First-principles data

With r²SCAN, we obtain for a Zn atom (bonded to 4 O; 3.77 Å from the defect) at an O vacancy holding one H (charge -1; as H on metal; the missing O was bonded to 1 In, 1 Ga and 1 Zn; nearest metals Ga at 1.8 Å, Zn at 2.1 Å, In at 2.6 Å, Zn at 2.7 Å and Zn at 3.3 Å) in InGaZnO4 with an amorphous structure (remark: such values missed their lab check; a learned potential made the glass; it may ionize in a larger cell; metals trap two of the electrons, and in HSE06 such forms are almost never as stable as charge +1; includes a lasting rearrangement of the glass; the sign means little, as η is near 1) an electric quadrupole interaction constant C_Q(⁶⁷Zn) of -15.9 MHz and a quadrupolar asymmetry of 0.98.